First-principles data

formula	space group	system	method	mean outward relaxation of the nearest neighbours around the defect [Å]	maximum atomic displacement in the host lattice [Å]
C3 N1 Zr4	No. 166	neutral nitrogen-on-carbon antisite defect (NC) (site 1 of 2), 32-atom simulation cell	GGA-PBE	0.008	0.032
InYAl2N4	P-42m	neutral Al-on-Y antisite, 32-atom cell	GGA-PBE	-0.249	0.250
SiGe5N8	Pm	neutral N vacancy (site 2 of 8), 28-atom cell	GGA-PBEsol	-0.122	0.313
Bi1 In2	No. 194	neutral bismuth vacancy (VBi), 36-atom simulation cell	GGA-PBEsol	-0.060	0.223
Al6 Ga1 P7	No. 8	neutral aluminum vacancy (VAl) (site 5 of 6), 42-atom simulation cell	r²SCAN	0.006	0.032
Mo2 Se3 Te1	No. 156	neutral selenium vacancy (VSe) (site 3 of 3), 24-atom simulation cell	PBE+D3(BJ)	-0.038	0.042
S4 Se3 Sn4 Te1	No. 156	neutral selenium vacancy (VSe) (site 2 of 3), 36-atom simulation cell	PBE+D3(BJ)	0.041	0.576
Ba1 I1 O2 Sc1	No. 63	neutral barium vacancy (VBa), 30-atom simulation cell	GGA-PBEsol	0.384	1.292
Cd3 Te4 Zn1	No. 156	neutral cadmium-on-zinc antisite defect (CdZn), 32-atom simulation cell	GGA-PBE	0.124	0.140
GeSi2C2Sn	P3m1	neutral Ge vacancy, 24-atom cell	r²SCAN	-0.371	0.469
In3GaPAs3	Pmm2	neutral As-on-In antisite (site 1 of 3), 32-atom cell	GGA-PBEsol	-0.012	0.024
Ge1 O8 Si1 Sn2	No. 35	neutral oxygen vacancy (VO) (site 2 of 4), 24-atom simulation cell	GGA-PBEsol	-0.016	0.564
In1 O4 Sc1 Zn1	No. 160	neutral indium-on-scandium antisite defect (InSc), (0001)-oriented, in-plane biaxial strain of +3%, supercell size 28 atoms	GGA-PBEsol	0.051	0.070
SnGeSi3	R3m	neutral Ge vacancy (site 1 of 2), 30-atom cell	GGA-PBEsol	-0.535	1.458
Ge1 Si2 Sn1	No. 115	neutral tin vacancy (VSn), 32-atom simulation cell	GGA-PBE	-0.440	0.626
Ag1 Cu1 Ru1	No. 107	neutral copper-on-ruthenium antisite defect (CuRu), 27-atom simulation cell	GGA-PBEsol	-0.006	0.136
In1 N5 Sc4	No. 12	neutral scandium vacancy (VSc) (site 2 of 2), 30-atom simulation cell	GGA-PBE	0.154	0.172
kesterite Cu$_2$ZnSiSe$_4$	-	neutral copper-on-silicon antisite defect (CuSi), 32-atom simulation cell	GGA-PBEsol	0.024	0.096
Pd6Si2Ge	P3	neutral Si vacancy (site 1 of 2), 27-atom cell	GGA-PBEsol	0.051	0.284
Co1 Fe1	No. 123	neutral iron vacancy (VFe), (001)-oriented, in-plane biaxial strain of -3.6%, supercell size 32 atoms	GGA-PBEsol	-0.030	0.039
Al2 Ga1 In1 N12 Sc8	No. 2	neutral nitrogen vacancy (VN) (site 1 of 6), 24-atom simulation cell	r²SCAN	0.046	0.278
C3 Hf2 W2	No. 166	neutral hafnium vacancy (VHf), 28-atom simulation cell	GGA-PBE	-0.056	0.189
Ge1 Si5 Sn2	No. 160	neutral tin-on-germanium antisite defect (SnGe), 32-atom simulation cell	r²SCAN	0.113	0.159
rhombohedral alite (Ca$_3$SiO$_5$)	-	neutral calcium vacancy (VCa) (site 1 of 3), 27-atom simulation cell	GGA-PBEsol	0.261	0.560